DFT results

Within r²SCAN+D3(BJ), a sheet of HfPt4S4Se6 (C2/m) (thickness 1 layer) is found to have a mean distance to the nearest neighbour of 2.474 Å, a height between the outermost atoms of 2.921 Å, a lattice constant a of 3.644 Å and a lattice constant b of 30.94 Å. The (010) surface of TaNbO5 (P21/m) (9.6 Å film) was studied in r2SCAN, where its mean distance to the nearest neighbour equals 1.877 Å, its distance between the film's outermost nuclei equals 8.620 Å and its shortest distance between two atoms equals 1.777 Å. Within PBEsol, a (110)-oriented MnFe2CoNi2 surface (P4/mmm) (5.2 Å thin film) is found to have a mean distance to the nearest neighbour of 2.445 Å, a distance between the film's outermost nuclei of 4.074 Å and a shortest distance between two atoms of 2.415 Å. a (110)-oriented Ti5MoZn4 surface (P4/mmm) (8.9 Å thin film) was studied in r2SCAN, where its mean distance to the nearest neighbour equals 2.655 Å, its distance between the film's outermost nuclei equals 7.206 Å and its shortest distance between two atoms equals 2.610 Å. A (001) film of AgNiO2 (roughly 7 angstroms thick, using the ordered phase's crystallographic axes, outermost silver atoms replaced by gold) was studied in PBEsol, where its mean distance to the nearest neighbour equals 1.899 Å, its height between the outermost atoms equals 5.835 Å and its distance from a replaced site to the nearest atom of the rest of the film equals 2.054 Å. The (11-20) surface of Al2PAs (P-6m2) (7.3 Å film) was studied in PBEsol, where its mean distance to the nearest neighbour equals 2.486 Å, its distance between the film's outermost nuclei equals 6.979 Å and its shortest distance between two atoms equals 2.456 Å. Within r²SCAN+D3(BJ), a sheet of ZrSeTe (C2/m) (2-layer-thick film) is found to have a mean distance to the nearest neighbour of 2.754 Å, a height between the outermost atoms of 10.18 Å and a mean spacing of the layers of 6.554 Å. Within PBEsol, a (110) film of Hf2MnRh (thickness ~9 Å, Ir replacing the outermost Mn atoms) is found to have a mean distance to the nearest neighbour of 2.698 Å, a height between the outermost atoms of 6.914 Å and a distance from a replaced site to the nearest atom of the rest of the film of 2.663 Å. a (001)-oriented Fe5C2 surface (C2/c) (9.7 Å thin film) was studied in PBEsol, where its mean distance to the nearest neighbour equals 1.938 Å, its distance between the film's outermost nuclei equals 8.732 Å and its shortest distance between two atoms equals 1.883 Å. The (0001) surface of Na2Li2PbSb2 (R-3m) (8.4 Å film) was studied in HSE06, where its mean distance to the nearest neighbour equals 3.026 Å, its distance between the film's outermost nuclei equals 6.584 Å and its shortest distance between two atoms equals 2.932 Å. a (001)-oriented MoSi2O6 surface (C2/c) (9.7 Å thin film) was studied in HSE06, where its mean distance to the nearest neighbour equals 1.636 Å, its distance between the film's outermost nuclei equals 10.14 Å and its shortest distance between two atoms equals 1.514 Å. a (100)-oriented SrLa7 surface (Immm) (7.4 Å thin film) was studied in r2SCAN, where its mean distance to the nearest neighbour equals 3.572 Å, its distance between the film's outermost nuclei equals 6.259 Å and its shortest distance between two atoms equals 3.434 Å. Within r2SCAN, a (010)-oriented Si2GeN4 surface (P21/m) (7.4 Å thin film) is found to have a mean distance to the nearest neighbour of 1.701 Å, a distance between the film's outermost nuclei of 6.486 Å and a shortest distance between two atoms of 1.599 Å. a (100)-oriented PdTi2Ge2 surface (P4/mbm) (9.6 Å thin film) was studied in r2SCAN, where its mean distance to the nearest neighbour equals 2.543 Å, its distance between the film's outermost nuclei equals 8.543 Å and its shortest distance between two atoms equals 2.446 Å. a (010)-oriented Zr4Co surface (Ibam) (18.9 Å thin film) was studied in r2SCAN, where its mean distance to the nearest neighbour equals 2.664 Å, its distance between the film's outermost nuclei equals 17.31 Å and its shortest distance between two atoms equals 2.522 Å. Within r2SCAN, a (110)-oriented BaCu4P2 surface (C2/m) (3.8 Å thin film) is found to have a mean distance to the nearest neighbour of 2.367 Å, a distance between the film's outermost nuclei of 2.228 Å and a shortest distance between two atoms of 2.211 Å. Within HSE06, a (110)-oriented Ag2BiSbSe4 surface (Imma) (14.3 Å thin film) is found to have a mean distance to the nearest neighbour of 2.735 Å, a distance between the film's outermost nuclei of 11.72 Å and a shortest distance between two atoms of 2.602 Å. Within PBEsol, a (010)-oriented Ca3Pd2Sn3 surface (C2/m) (11.5 Å thin film) is found to have a mean distance to the nearest neighbour of 2.804 Å, a distance between the film's outermost nuclei of 9.479 Å and a shortest distance between two atoms of 2.608 Å. A sheet of Pb2GeBr6 (P-31m) (2 layers) was studied in r²SCAN+rVV10, where its mean distance to the nearest neighbour equals 2.835 Å, its height between the outermost atoms equals 9.655 Å and its mean spacing of the layers equals 6.345 Å. a (10-10)-oriented ScAg2InO4 surface (P-3m1) (8.4 Å thin film) was studied in HSE06, where its mean distance to the nearest neighbour equals 2.068 Å, its distance between the film's outermost nuclei equals 7.596 Å and its shortest distance between two atoms equals 2.014 Å. a (110)-oriented K2LiInAs2 surface (Cmce) (9.9 Å thin film) was studied in HSE06, where its mean distance to the nearest neighbour equals 2.843 Å, its distance between the film's outermost nuclei equals 8.376 Å and its shortest distance between two atoms equals 2.499 Å. A (110) film of LuCd (thickness ~13 Å, Hg replacing the outermost Cd atoms) was studied in PBEsol, where its mean distance to the nearest neighbour equals 3.081 Å, its height between the outermost atoms equals 10.20 Å and its distance from a replaced site to the nearest atom of the rest of the film equals 3.025 Å. A (010) film of MnPdTe4 (about 8 Å thick ({11-20} on the underlying hexagonal axes), with Ni for the outermost Mn) was studied in PBEsol, where its mean distance to the nearest neighbour equals 2.556 Å, its height between the outermost atoms equals 5.780 Å and its distance from a replaced site to the nearest atom of the rest of the film equals 2.437 Å. A (100) film of PdAu4In (roughly 9 angstroms thick, using the ordered phase's crystallographic axes, outermost gold atoms replaced by nickel) was studied in PBEsol, where its mean distance to the nearest neighbour equals 2.511 Å, its height between the outermost atoms equals 6.229 Å and its distance from a replaced site to the nearest atom of the rest of the film equals 2.460 Å. Within r2SCAN, the (010) surface of Ta3MoAs3P (Cm) (5.0 Å film) is found to have a mean distance to the nearest neighbour of 2.488 Å, a distance between the film's outermost nuclei of 4.150 Å and a shortest distance between two atoms of 2.306 Å. Within r2SCAN, a (10-10)-oriented Y3AuAl3Si2 surface (P-62m) (12.0 Å thin film) is found to have a mean distance to the nearest neighbour of 2.737 Å, a distance between the film's outermost nuclei of 10.92 Å and a shortest distance between two atoms of 2.588 Å. a (001)-oriented HfZr2CN2 surface (I4/mmm) (13.8 Å thin film) was studied in r2SCAN, where its mean distance to the nearest neighbour equals 2.255 Å, its distance between the film's outermost nuclei equals 11.55 Å and its shortest distance between two atoms equals 2.172 Å. a (010)-oriented CaZnTeO5 surface (C2/c) (9.2 Å thin film) was studied in HSE06, where its mean distance to the nearest neighbour equals 1.914 Å, its distance between the film's outermost nuclei equals 8.036 Å and its shortest distance between two atoms equals 1.749 Å. a (010)-oriented Ag2GeTe3 surface (Cmc21) (3.8 Å thin film) was studied in HSE06, where its mean distance to the nearest neighbour equals 2.583 Å, its distance between the film's outermost nuclei equals 2.088 Å and its shortest distance between two atoms equals 2.494 Å. Within r²SCAN+rVV10, a sheet of Pb5SnSe6 (Amm2) (thickness 1 layer) is found to have a mean distance to the nearest neighbour of 2.775 Å, a height between the outermost atoms of 2.833 Å, a lattice constant a of 4.350 Å and a lattice constant b of 13.04 Å. The (100) surface of Zr4TaC4 (I4/m) (3.6 Å film) was studied in r2SCAN, where its mean distance to the nearest neighbour equals 2.155 Å, its distance between the film's outermost nuclei equals 3.116 Å and its shortest distance between two atoms equals 2.073 Å. Within r2SCAN, the (10-10) surface of InBiO2 (P63/mmc) (11.6 Å film) is found to have a mean distance to the nearest neighbour of 2.218 Å, a distance between the film's outermost nuclei of 10.62 Å and a shortest distance between two atoms of 2.112 Å.